r2SCAN meta-GGA predicts that the (010) surface of EuZrSi2O7 (C2) (remark: may be polar) has a surface energy per unit area of 1.26 J/m2.

r2SCAN+rVV10 gives the (110) facet of GaIn$_{5}$Zn$_{6}$As$_{6}$Te$_{6}$ (Pmm2, No. 25) a surface energy per unit area of 0.90 J/m2.

r2SCAN meta-GGA gives the (10$\bar{1}$8) facet of ZrSm$_{5}$N$_{6}$ (P6$_{3}$/mmc, No. 194) a surface energy per unit area of 1.48 J/m2.

r2SCAN meta-GGA gives the (001) facet of ThCo$_{2}$La$_{2}$CaO$_{8}$ (P4/mmm, No. 123) a surface energy per unit area of 0.84 J/m2.

r2SCAN meta-GGA predicts that the (100) facet of Pt$_{4}$KSi$_{4}$ (I422, No. 97) has a surface energy per unit area of 0.59 J/m2.

r2SCAN meta-GGA predicts that the (001) facet of ZnSbTe (Pnma, No. 62) has a surface energy per unit area of 0.19 J/m2.

r2SCAN meta-GGA predicts that the (0001) facet of Ga$_{2}$Ti$_{3}$Mg$_{2}$C$_{2}$ (P$\bar{3}$m1, No. 164) has a surface energy per unit area of 0.53 J/m2.

r2SCAN meta-GGA predicts that the (023) surface of CeZr2N4 (Cmcm) has a surface energy per unit area of 1.46 J/m2.

r2SCAN meta-GGA predicts that the (101) facet of Fe$_{2}$Ca$_{3}$Te$_{2}$O$_{12}$ (I4$_{1}$/acd, No. 142) has a surface energy per unit area of 1.05 J/m2.

DFT (PBEsol) predicts that the (100) facet of Sc$_{2}$CaO$_{4}$ (Fd$\bar{3}$m, No. 227) (remark: may be polar) has a surface energy per unit area of 1.65 J/m2.

r2SCAN meta-GGA gives the (01-12) surface of Cu4ScSe4 (P-3m1) a surface energy per unit area of 0.20 J/m2.

r2SCAN meta-GGA gives the (11$\bar{1}$) facet of Sn$_{7}$Cs$_{24}$As$_{2}$Te$_{23}$ (P1, No. 1) a surface energy per unit area of 0.18 J/m2.

r2SCAN meta-GGA predicts that the (001) facet of Fe$_{3}$Mn$_{2}$O$_{2}$ (I4/mmm, No. 139) has a surface energy per unit area of 1.29 J/m2.

r2SCAN meta-GGA gives the (10-1) surface of Mg6TiO8 (C2/m) a surface energy per unit area of 1.11 J/m2.

r2SCAN+rVV10 predicts that the (100) facet of PtFe$_{3}$ (Pm$\bar{3}$n, No. 223) has a surface energy per unit area of 2.54 J/m2.

r2SCAN meta-GGA gives the (110) facet of PdHf (Cmcm, No. 63) a surface energy per unit area of 1.90 J/m2.